First-principles data

With HSEsol, we obtain for monoclinic Ca<sub>3</sub>La<sub>3</sub>AlGa<sub>2</sub>Si<sub>3</sub> (C2, no. 5) a computed band gap of 0.00 eV.

With HISS, we obtain for tetragonal Sr<sub>4</sub>PbSe<sub>5</sub> (I4/m, no. 87) a computed band gap of 2.89 eV.